DFT results

We ran RPBE on Si segregated to the Σ3 (111)[1-10] symmetric tilt GB in body-centred cubic Mo (areal solute density 1.45 atoms/nm²) (remark: the same calculation in r2SCAN missed its lab check) and found that its minimum segregation energy over all sites, relative to the most stable bulk Mo site (negative if bound) is -0.86 eV.